GGA-PBEsol run on Pb3HgS3Se (space group Pm) finished: average distance from the Pb site to its 4 nearest neighbors = 2.864 Å
GGA-PBE run on PbSi5N8 (space group Pm) finished: average distance from the Pb site to its 4 nearest neighbors = 2.096 Å
GGA-PBE run on Zn3PbSSe2Te (space group Pm) finished: average distance from the Pb site to its 4 nearest neighbors = 3.029 Å
GGA-PBE run on Pb4ZnS2Te3 (space group Cm) finished: average distance from the Pb site to its 4 nearest neighbors = 3.075 Å
r2SCAN meta-GGA run on Pb4GeSn3 (space group Cm) finished: average distance from the Pb site to its 4 nearest neighbors = 2.912 Å
GGA-PBE run on PbGeSi10 (space group Cm) finished: average distance from the Pb site to its 4 nearest neighbors = 2.598 Å